Simulation summary

compound & system & functional & remark & scavenging energy to move this site's O into the electrode (negative if favourable) (on an inner site of the electrode's N in its middle plane, which is pushed towards the interface or into it) [eV] \\
\hline
V_O in a TiN(001)/m-ZrO2(010)/TiN(001) stack & 2.0 Å from the terminating plane of the electrode at interface 1, local bonding 1 Ti + 2 Zr, density per area 9.2×10¹³ cm⁻² & DFT-PBEsol & one site in one model; not checked against measurements & 7.19 \\